Computed values

compound & space group & case & theory & remark & formation energy [eV] \\
\hline
TiAl$_{3}$ & I4/mmm & neutral Al vacancy, energetically preferred site on the Al sublattice, atom removed to a reservoir of elemental aluminum & PBEsol on rescaled r²SCAN geometries & not checked against measurements & 2.6 \\
Ni$_{3}$Al & Pm$\bar{3}$m & neutral Ni vacancy, Ni chemical potential set to that of the pure element & r²SCAN+rVV10 on rescaled r²SCAN geometries & not checked against measurements; run without spin, though r2SCAN would give the crystal moments & 1.8 \\
Ta$_{2}$C & P$\bar{3}$m1 & neutral C vacancy, C chemical potential set to that of the pure element & PBEsol on rescaled r²SCAN geometries & not checked against measurements & 3.4 \\
TiAlN$_{2}$ & I4$_{1}$/amd & neutral Al vacancy, reconstructed geometry, one Ti leaves its site to form an antisite Ti_Al, μ_Al = μ(pure Al) & PBEsol on rescaled r²SCAN geometries & not checked against measurements & 1.5 \\
V$_{2}$N & P$\bar{3}$1m & neutral N vacancy, energetically preferred site on the N sublattice, atom removed to a reservoir of elemental nitrogen & PBEsol on rescaled r²SCAN geometries & not checked against measurements & 3.8 \\
RhAl & Pm$\bar{3}$m & neutral Al vacancy, Al chemical potential set to that of the pure element & PBEsol on rescaled r²SCAN geometries & not checked against measurements & 2.1 \\
VC & Fm$\bar{3}$m & neutral vanadium vacancy, defect reconstructed by off-site displacement of host C, elemental reference state for the missing V & PBEsol on rescaled r²SCAN geometries & not checked against measurements; run without spin, though r2SCAN would give the crystal moments & 4.2 \\
ZrB$_{2}$ & P6/mmm & neutral Zr vacancy, Zr chemical potential set to that of the pure element & DFT-r2SCAN & not checked against measurements & 5.2 \\